Computed values

Compound  Space group  Theory  Reflectance at 450 nm [%]  Reflectance at 550 nm [%]  Reflectance at 633 nm [%]  Reflectance at 650 nm [%]
AgCuO2  C2/m  r2SCAN meta-GGA  33  29  36  38
orthorhombic CaMg$_{6}$Zn$_{6}$ intermetallic  Immm, #71  r2SCAN meta-GGA  78  79  80  80
hexagonal Y$_{3}$Mg$_{3}$Pd$_{2}$Ga intermetallic  P$\bar{6}$2m, #189  r2SCAN meta-GGA  54  62  59  58
tetragonal Mg$_{2}$PtCu intermetallic  P4/mmm, #123  r2SCAN meta-GGA  69  71  72  72
orthorhombic LaAuZn$_{2}$ intermetallic  Cmcm, #63  r2SCAN meta-GGA  55  61  56  56
hexagonal Mg$_{4}$RhPtSn$_{2}$ intermetallic  P$\bar{6}$m2, #187  r2SCAN meta-GGA  46  49  52  52
hexagonal Ru$_{3}$Zn intermetallic  P$\bar{6}$m2, #187  r2SCAN meta-GGA  67  73  73  72
tetragonal Mg$_{3}$CuAg$_{4}$ intermetallic  I4/mmm, #139  r2SCAN meta-GGA  69  59  83  86